First-principles data

Ag3PtSbTe4 [P2_1/c], spin-paired calculation / r2SCAN+rVV10 / formation energy -0.15 eV/atom
Cu9Ta10F60 [P-1] / r2SCAN+U / formation energy -3.01 eV/atom
MgTiTe [P4/nmm] / r2SCAN+rVV10 / formation energy -0.46 eV/atom
AlNbMoO7 [P2_1/c] / r2SCAN+rVV10 / formation energy -2.67 eV/atom
InGaV2O6 [P-6m2] / r2SCAN+U / formation energy -2.10 eV/atom
MnRhB [Pnma] / r²SCAN / formation energy -0.42 eV/atom
Zn2In2Se5 [P3m1] / r2SCAN+rVV10 / formation energy -0.70 eV/atom
CdI2-type silicon disulfide / r2SCAN+rVV10 / formation energy -0.66 eV/atom; vs experiment: SiS2 (Ibam): formation enthalpy -250.6 kJ/mol (298 K)
Li2RuNbO6 [Pc] / r²SCAN / formation energy -2.12 eV/atom
Ca9Sn3O2 [P-3m1] / r²SCAN / formation energy -1.44 eV/atom
AlZr2Se6 [C2/m] / r2SCAN+rVV10 / formation energy -1.28 eV/atom
CrVO3 [Ibca] / r2SCAN+U / formation energy -2.42 eV/atom
CoTi2WN5 [Cm] / HSE / formation energy -0.87 eV/atom
Cu2Ta2Se5 [P312] / r2SCAN+rVV10 / formation energy -0.65 eV/atom
CaAgCuCl4 [Imma] / r²SCAN / formation energy -1.49 eV/atom
Sn2OS3 [P21/m] / r2SCAN+rVV10 / formation energy -0.79 eV/atom